TlAl3Te5 (Cmcm) | r²SCAN+rVV10 | ΔE_f: -0.49 eV per atom
YMgTl (P-62m) | PBE | ΔE_f: -0.36 eV per atom